According to RPBE//rev-vdW-DF2, the splitting of surface-bound Si3H8 into adsorbed SiH3SiH2SiH2 and one hydrogen adatom on the silicon-terminated (112) face of tetragonal WSi2 precovered with 18.5 tungsten atoms per square nanometer (supercell area of 1.24 nm²) (remark: an adsorbate has partly split; an adsorbed state may be short-lived; the layer is metastable; no saddle, as the path falls straight to the products; a reactant or product has no intact minimum; further bonds break past the saddle) has an energy of the proposed path's top above the separately adsorbed products of 0.13 eV.
According to optB88-vdW//rev-vdW-DF2, the reaction Ru(CO)4* + O* → Ru(CO)3* + CO2* on Ru(0001) precovered with 5.0 O per nm² (1.59 nm² cell) (remark: the same calculation in rev-vdW-DF2 missed its lab check on clean surfaces' barriers; a ligand is bound by another atom than usual; the barrier may be too low, as DFT didn't follow the whole path; DFT didn't follow the whole path) has an activation barrier from the separately adsorbed reactants of 1.66 eV.
At the PBEsol on rescaled r²SCAN geometries level, an extra F atom in amorphous Ti35Al15N50 (in one cell, at the highest saddle of the easiest endless path, with nearby atoms Al 1.82, Ti 2.06, Ti 2.26, Ti 2.30, Ti 2.49, Ti 2.60 Å away, without zero-point energy) (remark: not checked against measurements; a most stable site has a host atom moved to another place, and a lower one may have been missed; for H in metallic glasses such barriers are mostly above the measured ones; a learned potential made the glass) shows an activation energy of diffusion of 3.38 eV.
According to PBEsol on r²SCAN geometries, antimony diffusion by exchange with a vacancy in Nb2N (P-31m, No. 162) (substitutional on the Nb site, paired with V_Nb) (remark: the same calculation in r2SCAN missed its lab check) has an activation energy of diffusion at a fixed vacancy concentration of 2.65 eV.
According to PBE0-D3(BJ) on r²SCAN+rVV10 geometries, one N2 molecule in amorphous SiOₓ with x = 1.5 (modelled as Si44O66) (at one cell's lowest site, centred 3 Å from the nearest atom of the undisturbed glass, closest contact N to O 2.96 Å) (remark: not checked against measurements; the glass is a bond-switching model; a lower site may be missing) has a solution energy (from the free gas, negative if bound) of -0.27 eV.
According to r²SCAN on r²SCAN+rVV10 geometries, a W atom (in C5O5W; bonded to 5 C, and to 2 Pd of the surface) of reacted W(CO)6 (split into C5O5W (on Pd) and CO (on Pd)) on bare Pd(111) (coverage 0.95 per nm²) (remark: other products may be lower) has a Bader charge of W (ground state) of 1.57 e, a Bader charge of W (with the core hole, counting its charge) of 1.19 e and an adsorbate's gain of Bader electrons with the core hole (which overstates the charge transfer) of 1.03.
At the r2SCAN level, an O atom (bonded to 3 In and 1 Ga; to 2 In and 1 Ga without the defect; 2.43 Å from the defect) at an O vacancy (charge +2; the missing O was bonded to 1 Ga and 3 Zn; nearest metals Ga at 1.8 Å, Zn at 2.0 Å, Zn at 2.3 Å, Zn at 2.5 Å and Ga at 2.9 Å) in amorphous In-Ga-Zn oxide (In:Ga:Zn = 1:1:4) (remark: such values missed their lab check; a learned potential made the glass) shows a quadrupole coupling C_Q of ¹⁷O of -4.53 MHz and a field-gradient asymmetry η of 0.62.
At the PBEsol on HSE06 geometries level, the (F_O–Ti_Hf) defect complex in ordered Hf0.5Zr0.5O2 (Pc, No. 7) (polar orthorhombic phase, Hf and Zr in alternate (001) planes, charge 0, spin 1/2, on the O site with 2 Hf and 1 Zr at a mean 2.11 Å, about C1 symmetry, nucleus: F with 1 Ti at 2.15 Å, 1 Hf at 2.27 Å and 1 Zr at 2.29 Å, part of the defect, 2.15 Å from the atom with the most spin) shows a net spin on the atom (in its Voronoi cell) of 0.016 electrons.
At the rev-vdW-DF2 level, the band of the antisymmetric deformation of CH3 bonded to Si (10 modes per cell) at the reacting site after the step O-H* + SiMe3(NMe2) → O-SiMe3* + HNMe2 on α-cristobalite SiO2(101) with a trimethylsiloxy grafting density of 2.4 nm⁻² and 2.4 OH groups per nm² (1.6 nm² surface cell) (remark: not checked against measurements; one of several forms of this termination; the product may have lower forms) shows an infrared intensity (per cell, field normal to the surface) of 7.3 km/mol.
According to LAK on r²SCAN geometries, an O atom (bonded to 4 In; 3.06 Å from the defect) at an O vacancy holding one H (charge +1; as H on metal; the missing O was bonded to 4 In; nearest metals In at 2.0 Å, In at 2.1 Å, In at 2.2 Å, In at 2.9 Å and In at 3.5 Å) in amorphous In2O3 (remark: such values missed their lab check; a learned potential made the glass) has a quadrupole coupling C_Q of ¹⁷O of 1.68 MHz.
At the harmonic transition-state theory on optB88-vdW//rev-vdW-DF2 level, the reaction Zr(N(CH3)2)2* + H* → Zr(N(CH3)2)* + HN(CH3)2* on Al-terminated D023-ZrAl3(110) (remark: the same calculation in rev-vdW-DF2 missed its lab check on barriers; the saddle is only one stage's, and another may be higher; DFT didn't follow the whole path) shows a log10 of the forward rate constant in s⁻¹ (200 °C, per site at unit coverages) of -2.9, a log10 of the forward rate constant in s⁻¹ (300 °C, per site at unit coverages) of 0.1, a log10 of the forward rate constant in s⁻¹ (400 °C, per site at unit coverages) of 2.2 and a log10 of the backward rate constant in s⁻¹ (300 °C, per site at unit coverages) of 6.7.
According to BEEF-vdW on rev-vdW-DF2 geometries, an ordered monolayer of the carboxylic acid C12H24O2 (R-COOH → RCOO* + H*, R = undecyl, H* on a surface anion) on bare AlN(10-10) surface (remark: this kind of calculation missed its lab check) has a packing density with the lowest energy per molecule (out of 2.59, 3.24 and 4.32) of 3.24 molecules/nm².
According to LAK on r²SCAN geometries, Mg-doped 3C-SiC (F-43m) with 6.25% of the C sites substituted (3.0×10²¹ cm⁻³) (periodic doping, neutral charge state, lattice vectors held at pristine r2SCAN values, 3m symmetry at the dopant, SOC off) (remark: not checked against measurements; another form is close in energy, and other methods may prefer it) has a band velocity relative to the undoped band's (corrected for the array's band folding, valence band, at the level that one hole per dopant would reach) of 0.99, a spectral weight kept by the unfolded band (valence band, at the level that one hole per dopant would reach) of 57 %, a share of the band on Mg (valence band, at the level that one hole per dopant would reach) of 0.4 % and a share of the band on the replaced atom before doping (valence band, at the level that one hole per dopant would reach) of 4.5 %.
At the DD-PBE0 on HSE06 geometries level, Tc on Ga's site in InGaZnO4 (P2/m) (Ga and Zn ordered in rows, charge 0, spin 2, about Cs symmetry, nucleus: Ga with 5 O at 1.91 to 2.02 Å, 3.15 Å from the atom with the most spin) (remark: the isotropic part lacks core polarization) shows an isotropic ⁶⁹Ga hyperfine coupling a of 23.8 MHz and an axial ⁶⁹Ga hyperfine coupling b (A∥ = a + 2b) of 0.93 MHz.
At the RPBE molecular dynamics level, one impact of a neutral 50 eV Ar atom on (2×1)-reconstructed silicon (100) surface with one bromine atom bonded to each dimer atom (incident at 30° from the normal, on a line that passes 1.79 Å from Br 2.1 Å above the top and 1.40 Å from Si at the top, slab at 0 K) (remark: not checked against measurements; one trajectory, not a mean) shows a number of the slab's bonds left broken (between the atoms that remain, after relaxing) of 3 and a number of new bonds in the slab (between the atoms that remain, after relaxing) of 3.
At the PBEsol level, Co on an Al site at the Σ9 (221)[1-10] symmetric tilt grain boundary of CsCl-structured RuAl (0.80 nm² per solute atom) (remark: not checked against measurements; the fracture surfaces are metastable) shows a Rice-Wang change in the work of separation per solute atom (negative if embrittling) (solute at its most stable site on either fracture surface) of 0.33 eV.
According to LAK on r²SCAN geometries, an In atom (bonded to 5 O; to 6 O without the defect; 2.18 Å from the defect) at an O vacancy (charge 0; the missing O was bonded to 3 In and 1 Ga; nearest metals Ga at 1.5 Å, In at 2.2 Å, In at 2.2 Å, In at 2.8 Å and In at 3.6 Å) in amorphous phase of In-Ga-Zn-O with 10:1:1 cation stoichiometry (remark: such values missed their lab check, which had only other elements; a learned potential made the glass; the structure isn't a minimum in HSE06; includes a lasting rearrangement of the glass) has a quadrupole coupling C_Q of ¹¹⁵In of -200 MHz.
According to rev-vdW-DF2, the band of the umbrella of CH3 bonded to N (mixed with the antisymmetric deformation of CH3 bonded to Si; 2 modes per cell) at the reacting site after the step SiMe3(NMe2) → SiMe3* + NMe2* on bare InP(110) surface (1.5 nm² surface cell) (remark: the product may have lower forms) has a harmonic wavenumber (intensity-weighted mean) of 1389 cm-1.
At the PBEsol level, TaN (P-62m, No. 189) (ε structure, shear loading along [0001] on (11-20), remaining stress components relaxed to zero) (remark: not checked against measurements) shows an engineering shear strain at the peak stress of 17.5 %.
According to ωB97M-V/SMD//B3LYP-D4, the first intermediate in the aqueous cleavage of the Si-N bond of Si(OSi(OH)3)(OH)2-NHSiH3 (a cluster model of nitride with silica on it) by F⁻ with NH4⁺ (3 further explicit waters, etchant at 1 mol/L, its parts already together, associative path; at this point: adduct) has a Si-N Wiberg bond order (bond to the leaving group) of 0.75, an intrinsic atomic orbital charge on the central Si of 1.86 e, an intrinsic atomic orbital charge on the leaving N of -1.19 e and a Si-F Wiberg bond order (new bond) of 0.47.
At the HISS level, a regular Si atom (as a self-trapping site) near the interface of HfO2/SiO2 on Si0.75Ge0.25(001) strained to Si (0.2 Å into the amorphous HfO2 from interface 2, the first interface of SiO2 with HfO2, at a site bonded to 4 O, Fermi level at the VBM of Si0.75Ge0.25) (remark: one site in one model; not checked against measurements) shows a formation energy from the neutral site as built (charge 0) of 0.00 eV.
At the harmonic transition-state theory on r²SCAN+rVV10//rev-vdW-DF2 level, the dissociation of adsorbed CH3C(CH2)N into adsorbed CH3CN and CH2 on Si-terminated CoSi2(111) with 5.4 preadsorbed N atoms per nm² (supercell area of 1.12 nm²) (remark: the same calculation in rev-vdW-DF2 missed its lab check on clean surfaces' barriers; the surface itself rearranges; the layer rearranges into a lower form than its reference; the layer has a lower arrangement that the search missed; the barrier may be too high, as the path starts above the reactants' lowest state; may include a further rebuilding of the surface; the layer is metastable) shows a log10 of the backward rate constant in s⁻¹ (300 °C, per site at unit coverages) of 0.4.
At the r²SCAN+rVV10 level, the band of the symmetric C-H stretch of CH2 bonded to C and Ir (mixed with the antisymmetric C-H stretch of CH3 bonded to C; one mode per cell) at the reacting site before the step Et* + H* → C2H6 (earlier: C2H6 dissociates at a bond to H) on clean Ir(111) (1.0 nm² surface cell) shows a mean length of the stretching bonds of 1.094 Å, a Cartesian force constant between the bond's two atoms (along the bond) of 29.7 eV/Å² and a share of the named motion in the band of 58 %.
According to ωB97M-V/SMD//B3LYP-D4, the rupture of the Si–Cl bond of the post-halogen-etch silicon model cluster Si(SiH3)3–Cl by HF(aq) (cluster-continuum, 1 added explicit waters, etchant at 1 M, addition–elimination via an adduct) (remark: this method missed its lab check) has an electronic energy of the reactant complex relative to the separated reactants of -14.6 kJ/mol, an electronic energy of the first transition state relative to the separated reactants (Si-F forms and H transfer) of -5.9 kJ/mol, an electronic energy of the intermediate relative to the separated reactants (adduct) of -10.8 kJ/mol and an electronic energy of the product complex relative to the separated reactants of -26.5 kJ/mol.